Calculated properties

| formula | symmetry | theory | ρ$_{calc}$ [g/cc] | decomposition energy ΔE$_d$ (compound minus competing phases) [meV per atom] | cohesive energy E$_c$ [eV atom⁻¹] | measured |
|---|---|---|---|---|---|---|
| Sc3Ga5O12 | Ia-3d | DFT (r2SCAN) | 5.26 | 51 | 5.72 | - |
| CaTe | #194 | r2SCAN+rVV10 | 4.31 | 42 | 4.24 | CaTe (B1, Fm-3m): density = 4.33 g/cm³; CaTe (Fm-3m): cohesive energy = 662 kJ/mol (heats of formation) |